{"compound": "Al replacing Ni at a (101) twin boundary in NiSi (MnP-type)", "system": "GB solute coverage = 0.99 atoms nm⁻²", "method": "PBEsol", "remark": "not checked against measurements; a lower structure may exist", "ΔE_seg, most stable site, referenced to the like site in bulk NiSi (negative for binding) [eV]": -1.71}
{"compound": "reaction SiCl* + H* → HCl* + Si* on Si-terminated TiSi(210) (axes b < c < a)", "method": "r2SCAN+rVV10//rev-vdW-DF2", "remark": "not checked against measurements", "ΔE of reaction with adsorbates at infinite separation [eV]": 0.92}
{"compound": "uncovered W(110) vs. NH2/NH-terminated amorphous Si3N4 (4.3 and 4.3 per nm² respectively)", "system": "initial uptake of HfCl4 after the inhibitor dichlorodimethylsilane (100 Pa; a layer with a one-molecule gap in each cell wherever it stays), precursor partial pressure 10 Pa", "method": "transition-state theory on r2SCAN+rVV10 (no better than guessing on published processes)", "remark": "this method missed its lab check on sticking probabilities; first steps on ideal surfaces, not a film's selectivity; one patch of a glass that a learned potential made; the slab has a lower form; this approach missed its lab check on selectivity; uptake on Si3N4 is rough; uptake on W(110) may be too high", "log10 uptake rate on W(110) minus log10 uptake rate on Si3N4 at 150 °C": 0.0, "log10 uptake rate on W(110) minus log10 uptake rate on Si3N4 at 350 °C": 1.6}
{"compound": "amorphous In-Ga-Zn oxide (In:Ga:Zn = 1:1:4)", "system": "O atom (neighbours Zn at 1.95 Å (which has 4 O), Zn at 1.96 Å (5 O), In at 2.13 Å (5 O); 2.34 Å from the defect) at interstitial H (charge -1; as H on metal; nearest metals Zn at 1.7 Å, Zn at 1.8 Å, Zn at 2.2 Å, Zn at 2.7 Å and Zn at 2.9 Å)", "method": "HSE06 on r2SCAN geometries", "remark": "such values missed their lab check; a learned potential made the glass; usually not the lowest form at this charge", "C_Q(¹⁷O) [MHz]": 2.61, "electric field gradient asymmetry parameter": 0.40}
{"compound": "zb-GaN:Zn,Nb with Zn on 33.3% and Nb on 16.7% of cation sites", "system": "unstressed, disorder represented by a single Ga24Zn16Nb8N48 quasirandom cell", "method": "r2SCAN+rVV10", "ECN of Ga": 3.9, "average bond length lav of Ga [Å]": 1.944, "ECN of Nb": 3.9, "average bond length lav of Nb [Å]": 1.944, "ECN of Zn": 3.8, "average bond length lav of Zn [Å]": 2.020}
{"compound": "reaction Cu(dmap)2* → Cu(CH3N(CH3)CH2CH(CH2)O)(dmap)* + H* on Al-terminated θ-CuAl2(001) precovered with 1.6 dmap per nm²", "system": "1.83 nm² cell, dmap: 1-dimethylamino-2-propoxide", "method": "harmonic transition-state theory on rev-vdW-DF2", "remark": "this method missed its lab check on clean surfaces' barriers; the layer rearranges into a higher form than its reference, and a lower one may exist; the surface itself rearranges; a lower path, on which other bonds change too, may exist; may be too fast, as any rise to the separated fragments isn't counted", "log10 of the forward rate coefficient in s⁻¹ at 200 °C": -10.4, "log10 of the forward rate coefficient in s⁻¹ at 300 °C": -6.3, "log10 of the forward rate coefficient in s⁻¹ at 400 °C": -3.5}
{"compound": "dissociative ionization of gas-phase InH2Cl by electron impact to give InH2⁺ + Cl + 2e⁻", "method": "ωB97M-V//ωB97X-D3(BJ)", "remark": "not checked against measurements", "0 K thermochemical threshold energy [eV]": 10.88}
{"compound": "monoclinic ZrO2(-111) ALD starting surface with 4.5 bridging hydroxyls (OH) per nm²", "system": "reaction O-Hf(NEtMe)3* + H2O → O-Hf(NEtMe)2(OH)* + HNEtMe (co-reactant's ligand exchange; following O-H* + Hf(NEtMe)4 → O-Hf(NEtMe)3* + HNEtMe; the grafted Hf is bonded to two O of the surface), A = 1.33 nm² per surface cell", "method": "r2SCAN+rVV10", "remark": "this method missed its lab check on barriers; a higher saddle may lie on the way; the barrier may be largely the molecule's release from another site", "energy barrier measured from the adsorbed state [eV]": 1.12, "TS energy vs. separated reactants [eV]": -0.19, "reverse activation barrier measured from the adsorbed final state [eV]": 0.67}
{"compound": "MoO2Cl2 adsorbed on Si-terminated hexagonal MoSi2(10-11)", "method": "rev-vdW-DF2", "ΔZPVE on adsorption [eV]": 0.02, "net charge of the adsorbed species by Bader analysis [e]": -2.32, "work function shift on adsorption at 1 adsorbate per 1.07 nm² [eV]": 0.06, "highest-frequency harmonic mode of the adsorbate [1/cm]": 615}
{"compound": "the gas-phase dissociative ionization e⁻ + NHBr2 → NBr2 + H⁺ + 2 e⁻", "method": "ωB97M-V//ωB97X-D3(BJ)", "remark": "not checked against measurements", "0 K thermochemical threshold energy [eV]": 16.98}
{"compound": "β-Si3N4 (0001) facet functionalized with NH2 at 6.0/nm² and NH at 6.0/nm²", "system": "C atom (in C5MoO5; bonded to O and Mo; C-O 1.15 Å, C-Mo 1.97 Å) of the adsorbed product of the step Mo(CO)6 → Mo(CO)5* + CO, surface concentration Γ = 0.67 nm⁻²", "method": "HSE06 ΔSCF on r2SCAN+rVV10 geometries", "remark": "not checked against measurements; the product may have lower forms", "core-level C 1s binding-energy shift (relative to C bonded to O and Mo in gaseous hexacarbonylmolybdenum) [eV]": -3.04}
{"compound": "diamond cubic Si", "system": "nitrogen in an interstitial position (N_i), most favourable atomic arrangement for each defect charge", "method": "r2SCAN", "Ω_rel for q = +1 with EF at the valence-band maximum [Å^3]": 6.2, "V_rel (q = +1, EF = CBM) [Å^3]": 3.4, "(dE_f/dε_∥)_min over orientations, (001) biaxial strain, tension positive, q = +1, EF = E_VBM [meV/%]": -133, "(dE_f/dε_∥)_max over orientations, (001) biaxial strain, tension positive, q = +1, EF = E_VBM [meV/%]": 122, "minimum ∂E_form/∂ε over orientations, uniaxial tension along [110] with lateral relaxation, charge state +1, Fermi level at Ev [meV/%]": -62, "maximum strain derivative of the defect formation energy over orientations, uniaxial tension along [110], charge state +1, Fermi level at the VBM [meV/%]": 133}
{"compound": "Fe–Pt pair (neutral atoms, isolated)", "system": "lowest-energy electronic state found", "method": "scalar-relativistic r2SCAN", "relative energy E_rel of the second-lowest vs. the lowest electronic configuration found at 1.6 Å [eV]": 0.80, "relative energy E_rel of the second-lowest vs. the lowest electronic configuration found at 1.8 Å [eV]": 0.25, "relative energy E_rel of the second-lowest vs. the lowest electronic configuration found at 2 Å [eV]": 0.17}
{"compound": "a-InGaZnO (In:Ga:Zn = 2:1:1)", "system": "In atom (neighbours O at 2.09, 2.14, 2.16, 2.17, 2.25 and 2.30 Å; nearest metal Zn at 2.91 Å; 4.92 Å from the defect) at an O vacancy (charge +1; the missing O was bonded to 2 In and 1 Ga; nearest metals In at 2.0 Å, In at 2.1 Å, Ga at 2.8 Å, Zn at 3.7 Å and Ga at 3.8 Å)", "method": "HSE06 on r2SCAN geometries", "remark": "a learned potential made the glass; this form is never the stable one in HSE06", "s-orbital spin population in the atom's PAW sphere [electrons]": 0.001, "p-projected spin density integrated over the atomic PAW sphere [electrons]": 0.001, "d component of the site-projected spin magnetisation (PAW sphere) [electrons]": 0.000}
{"compound": "the gas-phase dissociative electron attachment e⁻ + SnMeI3 → SnMeI2⁻ + I", "method": "CCSD(T)//ωB97X-D3(BJ)", "remark": "not checked against measurements", "0 K thermochemical threshold energy [eV]": -0.74}
{"compound": "clean distorted cubic TaN(100) surface with an adsorbed Sn_3 cluster", "system": "lowest-lying isomer found, unreacted with the support", "method": "PBEsol", "remark": "the same calculation in r2SCAN+rVV10 missed its lab check; the program warned about an electronic state; a soft, vacancy-free slab, unlike the real crystal", "average energy per atom needed to remove all atoms of the cluster from the surface to vacuum as free atoms [eV]": 3.62}
{"compound": "bare RuAl (110) substrate", "system": "Cl atom (bonded to Al and 2 Ru of the surface) of reacted TiCl4 (split into Cl3Ti (on Al and Ru) and Cl (on Al and Ru)), surface concentration Γ = 1.00 nm⁻²", "method": "PBEsol ΔSCF on r2SCAN+rVV10 geometries", "remark": "not checked against measurements; other products may be lower", "BE(Cl 2p3/2) + Φ(adsorbate-free surface) − BE(Cl 2p3/2, Cl bonded to Ti in TiCl4 gas) [eV]": -2.28}
{"compound": "gas-phase reaction SiH3(NEtMe) → SiH3 + NEtMe", "method": "a collision-limit estimate on PBE0-D3(BJ)", "remark": "not checked against measurements", "log10 of an upper bound on the high-pressure rate constant in s⁻¹ at 200 °C": -19.9, "log10 of an upper bound on the high-pressure rate constant in s⁻¹ at 300 °C": -13.2, "log10 of an upper bound on the high-pressure rate constant in s⁻¹ at 400 °C": -8.5}
{"compound": "a-InGaZnO (In:Ga:Zn = 4:2:3)", "system": "32 In atoms, undefected host, quenched structure no. 3", "method": "r2SCAN with semicore states", "remark": "such values missed their lab check, which had only other elements; a learned potential made the glass", "average magnitude of the ¹¹⁵In quadrupole coupling constant C_Q over all In atoms [MHz]": 219, "⟨abs(C_Q)⟩ of ¹¹⁵In over the 3 sites with 4 In–O bonds each [MHz]": 293, "⟨abs(C_Q)⟩ of ¹¹⁵In over the 14 sites with 5 In–O bonds each [MHz]": 232, "⟨abs(C_Q)⟩ of ¹¹⁵In over the 14 sites with 6 In–O bonds each [MHz]": 196}
{"compound": "diamond-cubic Ge", "system": "boron–vacancy complex (B_Ge–V_Ge), at the measured lattice, charge 0, spin 1/2, about Cs symmetry, nucleus: Ge with 3 Ge at 2.47 to 2.54 Å, 3.61 Å from the atom with the most spin, mean of 2 alike", "method": "DD-PBE0 on HSE06 geometries", "remark": "sensitive to the k-mesh", "spin density integrated over the atom's Voronoi cell [electrons]": 0.032}
{"compound": "gas-phase dissociative ionization e⁻ + Ru(PhEt)(chd) → Ru(chd)⁺ + PhEt + 2 e⁻", "system": "PhEt: ethylbenzene, chd: 1,3-cyclohexadiene", "method": "ωB97M-V//ωB97X-D3(BJ)", "remark": "not checked against measurements", "0 K thermochemical threshold energy [eV]": 9.22}
{"compound": "α-quartz SiO2", "space_group": "P3221", "system": "phosphorus–phosphorus complex (P_Si–P_Si), charge +1, spin 1/2, about C1 symmetry, nucleus: O with 1 P at 1.56 Å and 1 Si at 1.65 Å, 1.56 Å from the atom with the most spin", "method": "DD-PBE0 on HSE06 geometries", "remark": "this charge is never the stable one", "¹⁷O A_iso [MHz]": -27.7, "A_dip(¹⁷O) (A∥ = A_iso + 2A_dip) [MHz]": -7.62, "¹⁷O NQCC [MHz]": -7.91, "spin density integrated over the atom's Voronoi cell [electrons]": 0.041}
{"compound": "SiCl4* → SiCl3* + Cl* on Co/Si-terminated CoSi(100)", "method": "rev-vdW-DF2", "remark": "this method missed its lab check", "intrinsic activation energy of the surface step, from the adsorbed reactant [eV]": 0.52, "transition-state energy relative to the gas-phase reactant [eV]": -0.11}
{"compound": "gaseous MgCl(NHtBu)", "system": "name: (tert-butylamido)chloromagnesium", "method": "r2SCAN-D4//ωB97X-D3(BJ)", "remark": "not checked against measurements", "vertical IE [eV]": 7.89, "adiabatic ionization energy (AIE) [eV]": 7.63, "adiabatic electron affinity EA_ad [eV]": 0.77, "anion vertical electron detachment energy (VEDE) [eV]": 1.46}
{"compound": "gas-phase electron-impact dissociative ionization SiOCl(OH) + e⁻ → Cl⁺ + SiO(OH) + 2e⁻", "method": "ωB97M-V//ωB97X-D3(BJ)", "remark": "not checked against measurements", "0 K thermochemical threshold energy [eV]": 17.51}
{"compound": "interstitial molecular O2 in amorphous indium gallium oxide (In:Ga = 1:2)", "system": "charge -1, as a superoxide ion, with O bonded to In at 2.49 Å, and O bonded to Ga at 2.02 Å", "method": "r2SCAN", "remark": "a learned potential made the glass", "d_O–O [Å]": 1.317, "harmonic frequency of the defect's highest localized mode with the host clamped [1/cm]": 1195, "mean Bader charge on those oxygen atoms [e]": -0.39}
{"compound": "adsorbate-free Co (0001) facet", "system": "C atom (bonded to 3 H and C; one of 2 alike) of intact adsorbed iPrOH, surface concentration Γ = 1.19 nm⁻²", "method": "PBEsol ΔSCF on r2SCAN+rVV10 geometries", "remark": "the hole is probably overscreened in this small cell", "C 1s binding energy (referenced to the Fermi level, calibrated to one measured line) [eV]": 284.73}
{"compound": "Cu", "space_group": "Fm-3m", "system": "cleavage through a sheet of Sb on Cu sites in the (111) plane, 4.52 Sb per nm² or 1 per 4 primitive cells of the plane, neutral cell, cut between atomic planes 2.06 Å apart", "method": "r2SCAN", "energy per unit area to pull the two half-crystals rigidly apart by 0.25 Å [J/m^2]": 0.187, "energy per unit area to pull the two half-crystals rigidly apart by 0.45 Å [J/m^2]": 0.469, "energy per unit area to pull the two half-crystals rigidly apart by 0.65 Å [J/m^2]": 0.760, "energy per unit area to pull the two half-crystals rigidly apart by 0.9 Å [J/m^2]": 1.083, "energy per unit area to pull the two half-crystals rigidly apart by 1.4 Å [J/m^2]": 1.531, "energy per unit area to pull the two half-crystals rigidly apart by 2.2 Å [J/m^2]": 1.849}
{"compound": "3C-SiC", "space_group": "F-43m", "method": "HSE06", "C-Si bond length (4 nearest Si atoms) [Å]": 1.88, "C–Si bond-stretching force constant (4 nearest Si neighbours) [eV/Å²]": 10.5}
{"compound": "gas-phase reaction TiH4 + H2O → TiH3(OH) + H2", "method": "ωB97M-V//PBE0-D3(BJ)", "remark": "not checked against measurements; the reactants first form a complex; the barrier from the reactants' complex may be much higher", "HTS − ΣH(separated reactants) at 298 K, one step [kJ/mol]": -50.0, "one-step Gibbs free energy barrier at 298 K and 1 bar relative to the separated reactants [kJ/mol]": -13, "one-step Gibbs free energy barrier at 500 K and 1 bar relative to the separated reactants [kJ/mol]": 12, "one-step Gibbs free energy barrier at 700 K and 1 bar relative to the separated reactants [kJ/mol]": 37}
{"compound": "amorphous oxide of In and Zn in the atomic ratio 1:3", "system": "Zn atom (bonded to 5 O; 3.88 Å from the defect) at an O vacancy holding one H (charge +1; as H on metal; the missing O was bonded to 1 In and 3 Zn; nearest metals In at 1.9 Å, Zn at 2.0 Å, Zn at 2.0 Å, Zn at 2.3 Å and Zn at 3.4 Å)", "method": "LAK on r2SCAN geometries", "remark": "such values missed their lab check; a learned potential made the glass; includes a lasting rearrangement of the glass", "⁶⁷Zn NQCC (C_Q) [MHz]": -22.7}
{"compound": "clean Ru(0001) vs. methylated amorphous SiO2 as a proxy for SiOCH, with Si-CH3 and OH densities of 2.8 and 1.4 nm⁻²", "system": "initial uptake of bis(cyclopentadienyl)ruthenium after the inhibitor trimethoxy(propyl)silane (100 Pa; a layer with a one-molecule gap in each cell wherever it stays), precursor partial pressure 10 Pa", "method": "transition-state theory on rev-vdW-DF2//r2SCAN+rVV10 (no better than guessing on published processes)", "remark": "this method missed its lab check on sticking probabilities; first steps on ideal surfaces, not a film's selectivity; one patch of a glass that a learned potential made; the slab may have a lower form; this approach missed its lab check on selectivity; uptake on Ru(0001) is rough; uptake on SiOCH may be too low", "log10 uptake rate on Ru(0001) minus log10 uptake rate on SiOCH at 150 °C": 19.2, "log10 uptake rate on Ru(0001) minus log10 uptake rate on SiOCH at 250 °C": 14.6, "log10 uptake rate on Ru(0001) minus log10 uptake rate on SiOCH at 350 °C": 11.7}